compound	system	functional	remark	angle between the ClH(NH3) velocity and the surface normal at the moment of escape [°]	surface-parallel component of the ClH(NH3) translational energy at escape [eV]	E_kin (rot. + vib.) of the outgoing ClH(NH3) as it escapes the surface [eV]	lattice kinetic energy as the departing ClH(NH3) clears the slab [eV]	largest slab-atom displacement at the moment the ejected ClH(NH3) comes clear [Å]
aminated monoclinic HfO2(001), with 3.8 bridging NH2 and 3.8 bridging OH per nm², then modified (added HCl: 5.7 per nm²)	recoil ejection of Cl from the surface, kick along the outward normal to the Cl atom, which has no covalent bonds to the surface and lies 0.08 Å below the highest atom, 1.06 nm² cell at 0 K, one trajectory after a recoil of 1.248 eV	r2SCAN molecular dynamics	may be off, as the trajectory didn't conserve energy well	26	0.07	0.12	0.05	0.50